First-principles data

TiVSi4 in Amm2 by DFT-PBE -> average DOS within approximately ±0.2 eV of the Fermi level 0.524 states/eV per atom
Zr3CN (0001) in #148, 5.3 Å slab by DFT-PBEsol -> average DOS within approximately ±0.2 eV of the Fermi level 0.777 states/eV per atom